First-principles data

| Compound | Symmetry | Functional | Result |
|---|---|---|---|
| IrCd2Na3O6 | C2/m | r²SCAN | theoretical band-gap energy 0.00 eV |
| Rb4ThMo4O16 | C2/c | r²SCAN | average QTAIM atomic volume of Rb 26.5 Å^3; average QTAIM atomic volume of Th 17.2 Å^3; average QTAIM atomic volume of Mo 11.0 Å^3; average QTAIM atomic volume of O 17.5 Å^3 |
| SnPd6Ca2 | P-3m1 | r²SCAN | CIE L* 79; a* value 2; color parameter b* 2; C*ab 3 |
| Ru2AlO6 | P321 | r²SCAN | per-atom electron population of the occupied Al(3p) states 0.6; occupied Al 3p band centre relative to EF -5.78 eV; per-atom electron population of the occupied Ru(4d) states 5.8; occupied Ru 4d band centre relative to EF -4.02 eV; per-atom electron population of the occupied O(2p) states 4.9; occupied O 2p band centre relative to EF -4.46 eV |
| InPt6Ni | P4/mmm | r²SCAN | formation energy per atom -0.24 eV/atom |
| Ga2IrZr6 | P-62m | r²SCAN | average volume per atom 20.5 A^3/atom |
| TiNiC | P-62m | HSE06 | theoretical band-gap energy 0.00 eV |
| C8H8BrNO4S | P-1 | r2SCAN+rVV10 | nearest-neighbour H–O distance 1.01 Å; nearest-neighbour H–N distance 1.02 Å; nearest-neighbour C–H distance 1.08 Å; nearest-neighbour C–O distance 1.23 Å; closest C–C contact distance 1.39 Å; nearest-neighbour O–S distance 1.44 Å |
| FrAgF3 | I4/mcm | r²SCAN | electron band mass 0.75 m_0 |
| CoIn3 | P42/mnm | r²SCAN | interband contribution to ε2 at 3 eV 37; interband contribution to ε2 at 5 eV 6.5 |
| IrMnYbGe2 | I-4m2 | r²SCAN | density of states at the Fermi energy 0.86 per eV per atom |
| GaCo4Nb | F-43m | r²SCAN | spectral position of the reflectivity minimum 490 nm; reflectance at the dip 50 % |
| Re3HS4 | C2/m | r²SCAN | electron DOS effective mass 0.69 m_0; Nc at 300 K 1.4e+19 cm^-3; spacing of the two lowest CBs 0.46 eV; hole effective mass mh* 3.0 m_0; m*_DOS,h 3.0 m_0; effective density of states in the valence band at 300 K 1.3e+20 cm^-3 |
| ZnCuNa2F6 | P21/c | r2SCAN+U | Vzz at the Na nucleus -0.60 ×10²¹ V/m²; asymmetry parameter η of the Na EFG tensor 0.09; absolute value of eQV_zz/h at the sodium nucleus 1.51 MHz; max. NQR freq. (Na) 0.756 MHz; Vzz at the Cu nucleus 28.9 ×10²¹ V/m²; asymmetry parameter η of the Cu EFG tensor 0.24 |
| Ba2NiO6H6 | P21/c | r2SCAN+U shifted to the HSE06 gap | long-wavelength refractive index 1.73; electronic dielectric constant 2.99; index of refraction at 589 nm 1.75; long-wavelength birefringence 0.008; birefringence at 589 nm 0.008; Abbe number 52 |
| PdHfSi | P-62m | r²SCAN | orbital-resolved DOS at EF for Hf 5d (eV⁻¹ per Hf atom) 0.57; orbital-resolved DOS at EF for Pd 4d (eV⁻¹ per Pd atom) 0.24; orbital-resolved DOS at EF for Si 3p (eV⁻¹ per Si atom) 0.22 |
| InPtPdMn | I-4m2 | r²SCAN | per-atom electron population of the occupied Mn(3d) states 5.4; occupied Mn 3d band centre relative to EF -3.46 eV; per-atom electron population of the occupied Pd(4d) states 9.4; occupied Pd 4d band centre relative to EF -3.33 eV; per-atom electron population of the occupied Pt(5d) states 9.1; occupied Pt 5d band centre relative to EF -3.57 eV |
| Ba6Ca6MgC13O39 | R3 | r²SCAN | average QTAIM atomic volume of Ba 23.4 Å^3; average QTAIM atomic volume of Ca 11.8 Å^3; average QTAIM atomic volume of Mg 4.6 Å^3; average QTAIM atomic volume of C 3.2 Å^3; average QTAIM atomic volume of O 14.9 Å^3 |
| Ca2Cs3H7 | Cmmm | HSE06 | theoretical Eg^dir 3.88 eV; theoretical Eg^SOC 3.78 eV |
| Cu3CoY4 | Pmm2 | r2SCAN+SOC | Co orbital magnetic moment (spin quantization axis along a) 0.056 μB; mL(Co) with spins along the c direction 0.065 μB |
| La2CoMnO6 (lanthanum cobalt manganite) | C2/m | r2SCAN+U | Vzz at the La nucleus -9.54 ×10²¹ V/m²; asymmetry parameter η of the La EFG tensor 0.78; absolute value of eQV_zz/h at the lanthanum nucleus 47.5 MHz; max. NQR freq. (La) 9.52 MHz; Vzz at the Co nucleus 10.6 ×10²¹ V/m²; asymmetry parameter η of the Co EFG tensor 0.20 |
| ZnPdBa2 | R3m | r2SCAN+rVV10 | elastic constant C11 42.7 GPa; elastic constant C12 21.7 GPa; elastic constant C13 8.8 GPa; elastic constant C33 24.4 GPa; elastic constant C44 3.7 GPa; elastic constant C14 1.6 GPa |
| ZnRh6Ni8 | P-1 | r²SCAN | net spin moment 0.75 μ_B/atom |
| TiPdPb | F-43m | r²SCAN | theoretical Eg^dir (with SOC) 1.11 eV |